Computed values

Crystal & Space group & Functional & Atomic volume [Å3/atom] \\
\hline
cubic TaMo & No. 221 & rSCAN & 16.6 \\